{"formula": "BaIn2Sn2 intermetallic", "sg": "No. 139", "xc": "r²SCAN", "mean interband ε2 from 800 to 2500 nm": 11}